DFT results

| compound | symmetry | theory | remark | net magnetic moment [μB per atom] |
|---|---|---|---|---|
| Na$_{2}$W$_{2}$O$_{7}$ | Cmc2$_{1}$, No. 36 | r²SCAN | - | 0.00 |
| Cu$_{8}$Mg$_{4}$Ge$_{4}$SbTe$_{15}$ | Cm, No. 8 | HSEsol | - | 0.00 |
| Y7Mn8SbTe8O48 | P-1 | HSE | the magnetic order is undecided | 0.00 |
| Ag$_{2}$HgSe$_{2}$ | P2$_{1}$/c, No. 14 | r2SCAN+rVV10 | - | 0.00 |
| Y$_{3}$SbTe$_{2}$ | Immm, No. 71 | r2SCAN+rVV10 | - | 0.00 |
| Ho$_{4}$SnSe$_{3}$ | I4/mmm, No. 139 | r2SCAN+rVV10 | 4f moments left out | 0.00 |
| SrW5B18 | P3m1 | r²SCAN | - | 0.00 |
| RhZr$_{7}$Ge$_{8}$O$_{32}$ | I$\bar{4}$, No. 82 | r²SCAN | the magnetic order is undecided | 0.06 |